Calculated properties

Formula  Case  Method  Remark  ²⁹Si a_iso [MHz]  Anisotropic ²⁹Si hyperfine constant b (A∥ = a + 2b) [MHz]
4H-CSi  complex formed by magnesium at the silicon position and a carbon-on-silicon antisite, 4H polytype, charge +1, spin 3/2, on the hexagonal site of Si and the quasi-cubic site of Si, about Cs symmetry, nucleus: Si with 4 C at 1.85 to 1.88 Å, 1.85 Å from the atom with the most spin, mean of 2 alike  DD-PBE0 on HSE06 geometries  the isotropic part lacks core polarization  15.5  -0.65